Simulation summary

germanium-I, S(Ge)-Fᵢ pair, exp. lattice, q = +1, C3v by DFT (PBEsol) (remark: the cell may be too small) -> F–Ge bond length at the defect (64-site supercell, single k-point) 1.929 Å, average distance between the defect S and its 3 neighbouring Ge atoms in a supercell of 64 lattice sites sampled at a single k-point 2.461 Å